Calculated properties

| compound | space group | system | functional | remark | result |
|---|---|---|---|---|---|
| the reaction AlH(CH3)2* → Al(CH3)2* + H* on Al/Ni-terminated NiAl(110) precovered with 2.4 dmap per nm² | - | 1.64 nm² cell, dmap: 1-dimethylamino-2-propoxide | optB88-vdW//rev-vdW-DF2 | the same calculation in rev-vdW-DF2 missed its lab check on clean surfaces' barriers; the layer has a lower arrangement that the search missed; any barrier to entering the layer is left out; only an estimate, as no saddle converged; the top lies below the separated reactants or products | ETS relative to the gas-phase reactant -1.82 eV |
| amorphous HfO2 with a surface OH density of 6.7 nm⁻² | - | C atom (bonded to 3 H and B; one of 3 alike) of intact adsorbed BMe3, coverage 0.84 per nm² | PBEsol ΔSCF on r²SCAN+rVV10 geometries | its lab check passed, but had no case like this; one small patch, and a learned potential made the glass | C 1s core ionization energy (relative to the vacuum level of the surface with no adsorbate, calibrated using one experimental peak) 287.50 eV |
| step SiCH3* + H* → CH4* + Si* on Si-terminated HfSi(210) with axes ordered b < c < a | - | - | optB88-vdW//rev-vdW-DF2 | the same calculation in rev-vdW-DF2 missed its lab check; a lower path, on which other bonds change too, may exist | activation energy relative to the separately adsorbed reactants 1.97 eV |
| polar Pca2₁ ZrO2 with cation-site fractions of 3.12% Mg and 6.25% Ta | - | stress-free, one quasi-random Zr29Ta2MgO64 cell, uniform polarization reversal with the polar and spacer layers swapping roles | r2SCAN meta-GGA | the same calculation in r2SCAN+rVV10 missed its lab check; another path to the same state is lower; real films switch at far lower fields | ideal coercive field from the steepest point of the switching energy profile, forward 10.5 MV/cm; Ec (intrinsic, max. path slope, backward) 10.2 MV/cm |
| C substituting for Si at the Σ5 (210)[001] symmetric tilt grain boundary in diamond-cubic Si | - | charge 0, one solute atom per 0.99 nm² | r²SCAN + an RPA correction | not checked against measurements; the RPA isn't converged | segregation energy at the most stable site, relative to a substitutional site in bulk Si (negative = favorable segregation) -0.43 eV |
| hydroxylated α-Al2O3(0001), with 15.3 bridging OH per nm² | - | band of the Al-O stretch of OH bonded to two Al (mixed with the bend of OH bonded to two Al; one mode per cell) at the reacting site after the step O-H* + (O)2HfCl2* → (O)3HfCl* + HCl (earlier: HfCl4 binds at O-H and loses Cl as HCl, then the grafted group loses Cl as HCl to another O-H), 1.4 nm² cell | r²SCAN+rVV10 | such values missed their lab check in r2SCAN+rVV10; the product may have lower forms; less sure, as it couples to atoms that were held | harmonic frequency 693 cm⁻¹ |
| gaseous CHClBr2 | - | name: dibromochloromethane | binary-encounter-Bethe (BEB) theory on G0W0 levels//ωB97X-D3(BJ) | not checked against measurements | Maxwell-averaged electron ionisation rate coefficient ⟨σv⟩ at Te = 2 eV 3.6e-16 m³/s; Maxwell-averaged electron ionisation rate coefficient ⟨σv⟩ at Te = 3 eV 3.2e-15 m³/s; Maxwell-averaged electron ionisation rate coefficient ⟨σv⟩ at Te = 5 eV 2.1e-14 m³/s; Maxwell-averaged electron ionisation rate coefficient ⟨σv⟩ at Te = 10 eV 1.1e-13 m³/s |
| product complex of the gas-phase ligand exchange Cu(dmap)2 + SiH2I2 → Cu(dmap)I + SiH2IOCH(CH2N(CH3)2)(CH3) | - | doublet; dmap: 1-dimethylamino-2-propoxide | r²SCAN-D4//ωB97X-D3(BJ) | not checked against measurements | enthalpy at 298 K with respect to the infinitely separated reactants -143.8 kJ/mol |
| zircon-type ZrSiO4 | - | Al substituting for Si (Al_{Si}), charge +1, spin 1, about C2 symmetry, nucleus: Zr with 8 O at 2.06 to 2.30 Å, 2.22 Å from the atom with the most spin, mean of 2 alike | r²SCAN on HSE06 geometries | a lower, rearranged state exists | integrated spin magnetization in the atom's Voronoi volume -0.012 electrons |
| cubic Ge | Fd-3m | Ge-site S impurity at the 30-degree Shockley partial dislocation, Burgers vector 1/6⟨112⟩, line along ⟨110⟩, glide plane (111), core structure: glide set, with its core atoms paired along the line, one defect per 16.1 Å of line | HSE06 on r²SCAN geometries | the same calculation in r2SCAN missed its lab check in Si; an electronic state is unsure | defect–dislocation interaction energy at EF = Eg/2 above the VBM, attraction counted as positive, charge 0 at the core and +1 in bulk 1.23 eV; binding energy to the dislocation in charge state 0 (positive = attractive) 1.28 eV |
| ferroelectric orthorhombic (Pca2_1) Hf0.5Zr0.5O2(111) sandwiched between short-circuited Rh(111) electrodes | - | 6 cation planes thick, ordered alloy, fcc Rh strained to fit the film, abrupt single-domain model, polarization counted from cubic fluorite, with 1 O removed for each outermost cation at its top interface, at the top electrode | PBEsol on r²SCAN+rVV10 geometries | the same calculation in r2SCAN+rVV10 missed its lab check; includes any change in the interface's bonding | ΔφBn on switching P from pointing toward the electrode to pointing away from it 0.25 eV |
| atom of chlorine bound to the silicon-terminated (110) face of Mo3Si already covered with 3.0 CO units per square nanometer | - | 1.35 nm² cell | rev-vdW-DF2 | - | net Bader charge of the adsorbate -0.68 e; adsorbate-induced work function change 0.07 eV; maximum harmonic vibrational wavenumber of the adsorbate 255 cm⁻¹ |
| zinc-blende InP | - | Si–vacancy defect pair (Si_{In}–V_{P}), charge +1, Cs symmetry, local vibrational mode: the 5th highest of 5, in a phonon gap | r2SCAN meta-GGA | - | fraction of the mode's kinetic energy on a P atom 2.29 Å from the defect's Si atom (3rd largest fraction among 3 such atoms) 0.02; angle between ⟨111⟩ and the displacement of the defect Si atom 1 ° |
| gas-phase formation of SiH3NHC(CH3)3 and HN(CH3)2 from SiH3N(CH3)2 and (CH3)3CNH2 by protonolysis | - | - | transition-state theory with Eckart tunneling on r²SCAN-D4//ωB97X-D3(BJ) | the same calculation in ωB97M-V missed its lab check on rates | log10 of the bimolecular rate constant in cm³/(molecule·s) at 100 °C (high-pressure limit) -28.5; log10 of the bimolecular rate constant in cm³/(molecule·s) at 200 °C (high-pressure limit) -25.9; log10 of the bimolecular rate constant in cm³/(molecule·s) at 300 °C (high-pressure limit) -24.2; log10 of the bimolecular rate constant in cm³/(molecule·s) at 400 °C (high-pressure limit) -22.9 |
| CdSe | P63mc | Li on Cd's site at the I2 stacking fault on (0001), charge -1, relative to its site in the bulk on the polar fault's lower-energy side | r²SCAN (VASP) | not checked against measurements; uncertain by about 0.01 eV from the potential step across the fault | site energy at 0.4 Å from the fault center toward the cation face (cubic stacking) 0.021 eV; segregation energy E_seg (negative if favorable) in locally cubic stacking, 3.1 Å from the fault center on the anion-face side 0.044 eV; relative energy of the site with local hexagonal stacking 4.0 Å from the fault midplane on the cation-face side 0.003 eV; relative energy of the site with local hexagonal stacking 11.1 Å from the fault midplane on the cation-face side 0.001 eV |
| HCl-induced Ta–N bond rupture in the oxidized tantalum nitride surface model TaO(OH)2-NHTaO(OH)2 under aqueous conditions | - | 3 further explicit waters, etchant at 1 mol/L, its parts already together, a path on which the metal first binds the new group | PBE0-D3(BJ)/SMD//B3LYP-D4 | this method missed its lab check; the metal has fewer neighbors than in many solids, so may react far more easily than its film; the metal may hold too few waters; ωB97M-V's barriers on metals are below measured ones; forms with a further bridge, which can be much lower, were left out | Δ‡G at 25 °C (greatest increase from the reactants or any preceding local minimum) 43.0 kJ/mol; log10(k_Eyring/s⁻¹) per bond at 25 °C with 1 mol/L pre-associated etchant 5.3 |
| H2O* → OH* + H* on Ru(0001) precovered with 1.3 hfac nm⁻² | - | 1.59 nm² cell, hfac: hexafluoroacetylacetonate | rev-vdW-DF2 | this method missed its lab check on clean surfaces' barriers; the barrier may be too high, as the path starts above the reactants' lowest state; the clean surface's cell may differ in width | coverage-induced shift of the transition-state energy from its clean-surface value, both relative to the gas phase -0.03 eV |
| gaseous ZrCl3(OtBu) | - | name: (tert-butoxo)trichlorozirconium | G0W0@ωB97X-D3(BJ)//ωB97X-D3(BJ) | not checked against measurements | electron binding energy of occupied level 7, numbered downward from the highest with degenerate levels taken together 13.1 eV; electron binding energy of occupied level 8, numbered downward from the highest with degenerate levels taken together 13.4 eV; electron binding energy of occupied level 9, numbered downward from the highest with degenerate levels taken together 13.7 eV; electron binding energy of occupied level 10, numbered downward from the highest with degenerate levels taken together 14.0 eV; electron binding energy of occupied level 11, numbered downward from the highest with degenerate levels taken together 14.7 eV; electron binding energy of occupied level 12, numbered downward from the highest with degenerate levels taken together 16.1 eV |
| [Ge(C2H3NO2)(OH)3]⁻(aq) | - | trigonal bipyramidal, singlet, ligand bound by 1 O on N and 1 carbonyl O; ligand, in any protonation state: acetohydroxamate | B3LYP-D4/C-PCM with 12 explicit outer waters | - | mean bond length from Ge to the ligand's O on N 1.854 Å; ⟨r(Ge–O_carbonyl)⟩ 1.970 Å; mean Ge–O(hydroxido) bond length 1.822 Å; no. of H-bonds donated to outer H₂O 3; number of hydrogen bonds donated to the solute by outer-shell water molecules 8 |
| pristine tantalum (110) substrate | - | O atom (bonded to C; one of 2 alike) of intact adsorbed Mo(CO)6, coverage 0.81 per nm² | r²SCAN ΔSCF on r²SCAN+rVV10 geometries | not checked against measurements; a charge-transfer final state, so the main line may lie higher | O 1s XPS chemical shift (work function of the adsorbate-free surface added) from O bound to C in gas-phase molybdenum hexacarbonyl -2.58 eV; final-state (screening) part of the O 1s shift (relative to O bonded to C in gaseous hexacarbonylmolybdenum, after adding the adsorbate-free surface's work function) -2.20 eV |
| O vacancy in the vicinity of the a-SiO2/a-Al2O3 interface | - | 2.6 Å into the amorphous Al2O3 from interface 1 | HISS | one site in one model; the glass itself may hold the carrier; includes a wider rearrangement of the stack; the same calculation in HSE06 missed its lab check | thermodynamic transition level ε(0/-2) relative to the valence band maximum of amorphous Al2O3 5.86 eV |
| a-SiO2 slab carrying 1.4 free OH per nm² of surface | - | etch step (*O)SiF3 + HF(g) + NH3(g) → *OH + NH3(g) + SiF4(g) (HF breaking the last Si-O back bond, with NH3 as the proton's relay; once the site has reacted with 2 HF), at the Si that starts bonded to F at 1.56, F at 1.57, F at 1.58 and O at 1.59 Å, whose 1.59 Å bond breaks, 1.45 nm² cell | HSE06-D3(BJ)//r²SCAN+rVV10 with a ωB97M-V cluster correction | r2SCAN+rVV10 missed its lab check on barriers; a barrierless path may exist; a higher saddle may lie on the way; one patch of a glass that a learned potential made; one site of one small amorphous model; the product is barely a minimum; the saddle covers only a later part of the step; the saddle covers only part of the step; the surface is metastable, as it has a lower form | reverse barrier from the adsorbed products 0.01 eV |
| a-In–Ga–Zn–O with cation ratio In:Ga:Zn = 1:4:1 | - | O atom (bonded to 1 In and 2 Ga; 3.28 Å from the defect) at an O vacancy holding one H (charge -1; as H on metal; the missing O was bonded to 2 Ga and 1 Zn; nearest metals Zn at 1.6 Å, Ga at 1.7 Å, Ga at 1.9 Å, Ga at 3.2 Å and Ga at 3.2 Å) | LAK on r²SCAN geometries | such values missed their lab check; a learned potential made the glass; metals trap two of the electrons, and in HSE06 such forms are almost never as stable as charge +1 | nuclear quadrupole coupling constant C_Q of ¹⁷O 4.80 MHz |
| a-In–Ga–Zn–O with cation ratio In:Ga:Zn = 2:3:1 | - | O atom (neighbours Ga at 1.88 Å (which has 5 O), Ga at 1.89 Å (5 O), In at 2.21 Å (6 O)), defect-free, quenched sample 6, 1 eV broadening, energy scale calibrated to ZnO's measured peak | r²SCAN with half a core hole | such values missed their lab check; a learned potential made the glass | oxygen K-edge XAS onset (0.25 Mb cross-section threshold) 532.34 eV; absorption-weighted mean photon energy ⟨E⟩ at the O K edge from 528 to 548 eV 538.98 eV; photon energy of the 1st of 3 absorption maxima at the oxygen K edge 534.5 eV; O K-edge NEXAFS peak energy (2nd peak out of 3) 537.1 eV; O K-edge absorption peak energy (3rd of 3 peaks) 540.7 eV |
| second transition state (TS2) in the mechanism by which HF cleaves the V–O bond of VO(OH)2-OVO(OH)2 (a cluster representing V2O5) in water | - | 3 further explicit waters, etchant at 1 mol/L, a path on which the metal first binds the new group; at this point: H transfer | B3LYP-D4/C-PCM | - | vanadium–oxygen separation along the bond to the leaving group 1.864 Å; absolute value of the imaginary frequency 416 cm⁻¹ |
| unsupported 7-cation-layer slab model of the (0001) surface of α-Al2O3 (corundum, R-3c) | - | indexed on a 4.8 × 4.8 × 13.0 Å cell, 2×2 cell, bare, doped with 1 Ga for Al per 78 Å² cell, dopants in the middle layers | r²SCAN on r²SCAN+rVV10 geometries | not checked against measurements | solution energy (taking up β-Ga2O3 and giving off corundum) 0.184 eV per Ga; magnitude of the change in the vacuum-level step ΔE_vac due to doping 0.09 eV |
| wurtzite ZnS alloyed with Mg at 50% of the cation sites | - | stress-free, one quasi-random Zn24Mg24S48 cell, uniform polarization reversal through the layered hexagonal structure | HSE06 on r²SCAN+rVV10 geometries | - | calculated VBM–CBM gap (at the transition state) 2.92 eV |
| ZnSnO3 (amorphous) | - | reaction Sn-O + H2 → Sn-H + H-O of one molecule with one Sn-O bond, at one 2 Å bond picked as typical, with the attacked Sn bonded to 5 O, and the leaving O to 2 Sn and 1 Zn at angles of 126° and 132° to the bond | r²SCAN+rVV10 | barely checked against measurements; a learned potential made the glass; probably about 0.2 eV too low, to judge by coupled cluster on molecules; the search is unsure in glasses with a metal; reducing the cations instead may be far more favourable; the attacked bond doesn't fully break | TS energy (relative to the isolated molecule and bare glass) 1.49 eV; activation energy Ea from the lowest-energy pre-reaction state at the bond 1.13 eV |
| a-In–Ga–Zn–O with cation ratio In:Ga:Zn = 1:3:6 | - | O atom (bonded to 1 In and 3 Zn; 3.46 Å from the defect) at an O vacancy with one H 2.3 Å away (charge -1; as H on metal; the missing O was bonded to 1 Ga and 3 Zn; the metals nearest to the vacant site are Ga at 1.5 Å, Zn at 1.7 Å, Zn at 1.7 Å, Zn at 2.6 Å and In at 3.4 Å) | LAK on r²SCAN geometries | such values missed their lab check; a learned potential made the glass; metals trap two of the electrons, and in HSE06 such forms are almost never as stable as charge +1 | nuclear quadrupole coupling constant C_Q of ¹⁷O -2.04 MHz |
| a-In–Ga–Zn–O with cation ratio In:Ga:Zn = 1:1:4 | - | O atom (bonded to 1 Ga and 2 Zn; to 1 Ga and 3 Zn without the defect; 3.89 Å from the defect) at interstitial H (charge +1; as a hydroxyl; nearest metals Zn at 2.4 Å, In at 2.5 Å, Zn at 2.5 Å, In at 2.6 Å and Zn at 2.7 Å) | HSE06 on r²SCAN geometries | such values missed their lab check; a learned potential made the glass; includes a lasting rearrangement of the glass | nuclear quadrupole coupling constant C_Q of ¹⁷O 4.30 MHz |
| otherwise clean GaAs(111)B-2×2 | - | reaction C(CH3)3* → H* + CH2C(CH3)2(g) (β-hydride elimination; the group's β H atom goes to the As atom that bore the alkyl) at two atoms of one trimer (As-C(CH3)3 and bare As), 1.66 nm² cell | transition-state theory on r²SCAN+rVV10 | not checked against measurements; other bonds change too | log10 of the rate constant in s⁻¹ from the start of the path at 400 °C 6.0; log10 of the rate constant in s⁻¹ from the start of the path at 550 °C 7.6; log10 of the rate constant in s⁻¹ from the start of the path at 700 °C 8.7 |
| pristine (111) facet of Ir | - | ordered monolayer of the carboxylic acid C9H18O2 (R-COOH → RCOO* + ½ H2, R = octyl), 4.49 molecules per nm², 2 per cell | rev-vdW-DF2 | - | number of gauche torsions along the tails, Ng 0 per cell; average number of bonds formed with the substrate 2 per molecule; average O(molecule)–Ir(surface) bond distance 2.11 Å |